r2SCAN+rVV10 predicts that the reaction B-C + H2O → B-OH + H-C of one molecule with one B-C bond in amorphous SiBCN with 8% H (modelled as Si28B24N54C8H10) (at one 1.55 Å bond picked as typical, with the attacked B bonded to 2 N and 1 C, and the leaving C to 2 B and 2 Si at angles of 99°, 111° and 118° to the bond, in the product) (remark: the glass is a bond-switching model) has a Bader charge on B at the site of attack of 2.32 e, a net atomic charge of the leaving C from Bader analysis of -2.09 e, a Bader charge on the O atom of the molecule of -1.44 e and an AIM charge on the hydrogen atom being transferred of -0.02 e.

r2SCAN+rVV10 predicts that the reaction O-H* + O-HfI3* → (O)2HfI2* + HI (later ligand exchange; following O-H* + HfI4 → O-HfI3* + HI; the grafted Hf is bonded to one O and one OH of the surface) on OH-terminated amorphous SiO<sub>2</sub> (4.1 OH/nm²) (1.45 nm² cell) (remark: this method missed its lab check on barriers; one patch of a glass that a learned potential made) has a barrier height of 0.57 eV, a reverse barrier from the adsorbed products of 0.33 eV and an energetic span δE, max(E<sub>j</sub> − E<sub>i</sub>) with state j after state i, desorption included of 0.67 eV.

RPBE//r2SCAN+rVV10 predicts that the reaction SiH2* → SiH* + H* (decomposition of an adsorbed fragment; the group's H moves to a surface Si atom that is bonded to its site) bridging neighbouring atoms of two dimers in one row (Si and Si) on otherwise bare Si(001)-2×1 with one C atom in the nearest like top site that isn't bonded to the site (2.36 nm² cell) (remark: not checked against measurements) has a reaction energy to the product, at the best site found of -0.55 eV.

HSE06 on r2SCAN geometries gives an O atom (bonded to 1 In, 1 Ga and 2 Zn; 3.18 Å from the defect) at an O vacancy (charge 0; the missing O was bonded to 2 In and 2 Zn; nearest metals In at 1.4 Å, Zn at 1.8 Å, Zn at 2.6 Å, In at 2.6 Å and Zn at 3.1 Å) in amorphous In-Ga-Zn-O (In:Ga:Zn = 5:1:3) (remark: such values missed their lab check; a learned potential made the glass) a ¹⁷O NMR quadrupolar coupling parameter C_Q of 2.67 MHz.

transition-state theory on optB88-vdW//r2SCAN+rVV10 (no better than guessing on published processes) predicts that the initial uptake of tricarbonyl(trimethylenemethane)ruthenium after the inhibitor benzenethiol (100 Pa; a layer with a one-molecule gap in each cell wherever it stays) on uncovered TiN(100) vs. amorphous Si<sub>3</sub>N<sub>4</sub> functionalized with NH<sub>2</sub> at 4.3/nm² and NH at 4.3/nm² (precursor at 10 Pa) (remark: r2SCAN+rVV10 missed its lab check on sticking probabilities; first steps on ideal surfaces, not a film's selectivity; one patch of a glass that a learned potential made; the limits are for a further step that takes 1 s or no time; the slab has a lower form; this approach missed its lab check on selectivity; uptake on TiN(100) is rough) has a lower limit of log10 of the uptake rate on TiN(100) over that on Si<sub>3</sub>N<sub>4</sub> at 150 °C of -3.0, a lower limit of log10 of the uptake rate on TiN(100) over that on Si<sub>3</sub>N<sub>4</sub> at 250 °C of -2.9, a lower limit of log10 of the uptake rate on TiN(100) over that on Si<sub>3</sub>N<sub>4</sub> at 350 °C of 0.8, a log10(r_TiN(100)/r_Si<sub>3</sub>N<sub>4</sub>) upper bound (150 °C) of 1.9, a log10(r_TiN(100)/r_Si<sub>3</sub>N<sub>4</sub>) upper bound (250 °C) of 2.4 and a log10(r_TiN(100)/r_Si<sub>3</sub>N<sub>4</sub>) upper bound (350 °C) of 6.6.

DFT-r2SCAN gives an As-site vacancy (VAs) in GaAs (net spin 0 μB at charge +1 and 1 μB at charge 0) (remark: one charge is never the lowest (negative U); this method missed its lab check) a (+/0) charge transition level above the VBM of 0.64 eV and a (+/0) charge transition level below the CBM of 0.31 eV.

r2SCAN+rVV10 gives the reaction Hf(NMe2)4 → Hf(NMe2)3* + NMe2* (dissociative adsorption) on bare AlN(10-10) (0.93 nm² cell) a ZPE correction to the reaction energy, separated reactants → product of 0.03 eV.

DFT-r2SCAN predicts that an L1_2-type Al<sub>3</sub>Zr(111) slab with one O atom adsorbed in each surface supercell (116 Å² surface cell) (remark: not checked against measurements; a wider cell would probably scatter more) has a share of surface-reflected electrons that conserve k∥ of 0.85 and an interband reflection probability of electrons of 0.23.